At the r2SCAN+rVV10 shifted to the HSE06 gap level, C20H24Cd2Cl4N2O4 (space group P-1) shows a threshold energy for direct absorption of 1 per micrometer of 2.92 eV, a theoretical absorption onset relative to the band gap of 0.02 eV, a threshold energy for direct absorption of 10 per micrometer of 2.94 eV, an absorption coefficient at 589 nm from direct transitions of 0.00 per μm and an ideal solar conversion efficiency of a 0.5 micron thick PV cell without phonon-assisted absorption of 2.9 %.
At the r2SCAN+rVV10 level, Ag1 Pd1 Te4 (space group P2/m) shows a cell volume per atom of 25.6 Å^3/atom.
At the DFT-r2SCAN level, Ca1 Cu1 Ge2 Mn1 (space group I-4m2) shows a mean Bader charge on calcium atoms of 1.41 e, a mean Bader charge on manganese atoms of 0.55 e, a mean Bader charge on copper atoms of -0.19 e and a mean Bader charge on germanium atoms of -0.89 e.
According to DFT-r2SCAN, B4 Co4 Pr1 (space group P4_2/n) has a dNN(B–B) of 1.79 Å, a Co–B nearest-neighbor distance of 1.98 Å and a Pr–B nearest-neighbor distance of 2.82 Å.
At the r2SCAN+rVV10 level, C17H16O4 (space group P1) shows a theoretical minimum direct band gap of 3.27 eV.
According to r2SCAN+rVV10, Cu1 Gd1 Se1 Sr1 Te2 (space group Cmcm) has a barycentre of the filled part of the Te 5s band referenced to the valence band edge Ev of -10.85 eV, an electron occupation of the 5p subshell per tellurium atom of 4.9, a barycentre of the filled part of the Te 5p band referenced to the valence band edge Ev of -2.38 eV, an electron occupation of the 4p subshell per selenium atom of 4.9 and a barycentre of the filled part of the Se 4p band referenced to the valence band edge Ev of -3.29 eV.
According to r2SCAN + spin-orbit coupling, Au1 Na5 P2 (space group P6_3/mmc) has a r2SCAN Eg w/ SOC of 0.64 eV.
At the DFT-r2SCAN level, Co4 Ti5 V1 (space group P4/mmm) shows a Ti–Co nearest-neighbor distance of 2.57 Å and a Ti–V nearest-neighbor distance of 2.68 Å.
According to r2SCAN + spin-orbit coupling, Na2BeH4 (space group Pnma) has a spin-orbit-induced spin splitting in the valence band of 0.00 meV, a valence-band spin-splitting coefficient α of 0.00 eV Å, a spin-splitting energy ΔE (CB) of 0.00 meV and a coefficient α of the linear-in-k spin splitting in the conduction band of 0.00 eV Å.
At the DFT-r2SCAN level, ZnSnO2 (space group C2/m) shows an avg. Bader vol. (Zn) of 11.2 Å3, an avg. Bader vol. (Sn) of 22.1 Å3 and an avg. Bader vol. (O) of 13.9 Å3.
At the DFT-r2SCAN level, Ba1 Nb1 O6 Sr1 Y1 (space group F-43m) shows a hull distance of 38 meV/atom, a crystal binding energy relative to isolated atoms of 6.50 eV per atom and a ρ_calc of 5.63 g/cm^3.
At the DFT-r2SCAN level, Co1 Ni1 Sc3 (space group Pmmn) shows an electron occupation of the 3d subshell per scandium atom of 1.9, an occupied Sc 3d band center relative to the Fermi level of -1.73 eV, an electron occupation of the 3d subshell per cobalt atom of 7.9, an occupied Co 3d band center relative to the Fermi level of -1.86 eV, an electron occupation of the 3d subshell per nickel atom of 8.8 and an occupied Ni 3d band center relative to the Fermi level of -2.29 eV.